Calculated properties

## Cd3Hg3S4Se2 in #1, 1/1 SL
DFT (r2SCAN) results
E_f: -0.49 eV atom⁻¹

## HfZrTi2Te8 in #10, 2/2 SL
vdW-DF-C09 results
remark: doubtful: it includes the strain energy of another functional's geometry
E_f: -0.79 eV atom⁻¹

## IrRuO4 in #14, 1/1 SL
MS-PBEl results
remark: doubtful: it includes the strain energy of another functional's geometry
E_f: -0.68 eV atom⁻¹

## Y2GaSn2 in #71
DFT (PBEsol) results
E_f: -0.68 eV atom⁻¹